Computed values

formula, symmetry, system, theory, remark, result, experiment
ordered W₀.₈Mo₀.₂N, Amm2, -1% strain applied along the [010] axis, DFT (PBE), -, "density of states within about 0.2 eV of the Fermi level 0.533 states/eV per atom; energy relative to the unstrained cell 1.767 meV/atom; uniaxial stress, positive in tension -5.527 GPa", -
NiCu4Al2, R3m, -, PET-OMat-S (machine-learned potential), -, elastic constant C44 46.53 GPa; Poisson's ratio (Hill average) 0.344; longitudinal speed of sound in a polycrystal 5.184 km/s; transverse speed of sound in a polycrystal 2.529 km/s; elastic Debye temperature 363.7 K, -
Hf₂TiS₃Se₃, -, "isolated sheet, strained +2% along both in-plane axes", hybrid DFT (HSE06), doubtful, electron affinity 5.0 eV, -
BaTaO₃, Pm3̄m, -, MACE-MPA-0 (machine-learned potential), -, bulk modulus 162 GPa, -
ordered W₀.₇₅Mo₀.₂₅Se₁.₂₅Te₀.₇₅, P3m1, -, rev-vdW-DF2, doubtful, hole mass (harmonic mean over directions) 1.255 m_e, -
CeB₆, Pm3̄m, +0.5% strain applied along the [111] axis, DFT (PBE), -, lattice constant a 4.120 Å; density 4.868 g/cm³; mean distance to the nearest neighbour 1.834 Å; shortest distance from Ce to its first shell of neighbours 3.020 Å; longest distance from Ce to its first shell of neighbours 3.040 Å; mean transverse strain -0.158 %, "unstrained CeB6 (Pm-3m): density = 4.87 g/cm³ (298 K); unstrained CeB6 (cubic hexaboride, Pm-3m): a = 4.141 Å"
Cs₂KAsI₆, Fm3̄m, -, DFT (PBE), -, calculated band gap 1.9 eV, -
Sr2ZrPbO6, Amm2, on the lattice of Sr2ZrTiO6, HSEsol, -, calculated smallest direct gap 3.868 eV, -
SnC₃O₈, C2, -, DFT (PBEsol), -, calculated smallest direct gap 2.962 eV, -
Mg₂CdCaSe₄, Cm, -, PBE+D3(BJ), -, calculated smallest direct gap 1.998 eV, -
Sc₂Ge₂Te₅, P3̄m1, -, DFT (LDA), without LO-TO splitting, highest zone-center phonon 248 cm⁻¹, -
MgIn₂TiO₆, P4/mmm, -, DFT (PBEsol), -, formation energy -1.7 eV per atom, -
Pb₂MgS₂Se, P3m1, lattice parameters set to Pb₂CdS₂Se values, hybrid DFT (HSE06), -, calculated band gap 1.2 eV, -
Sn3C2Ge, Imm2, -, MACE-MPA-0 (machine-learned potential), -, lowest optical phonon at the zone centre (negative if imaginary) 79.54 cm⁻¹, -
LaBiSc₂O₆, I4̄2m, -, DFT (PBEsol), -, formation energy -3.0 eV per atom, -
ordered In₀.₅Ga₀.₅S, P6₃mc, -, PBE+D3(BJ), -, calculated band gap 1.0 eV, -